Simulation summary

CrSi2-type tantalum digermanide by OFR2 → average DOS within approximately ±0.4 eV of the Fermi level 0.319 states/eV per atom
Al8N4P2SbAs in #6 by r²SCAN → average DOS within approximately ±0.4 eV of the Fermi level 0.158 states/eV per atom